trigonal ScIn₅B₂N₈ (P3m1, trigonal) by r2SCAN => volume per atom 13.3 Å3/atom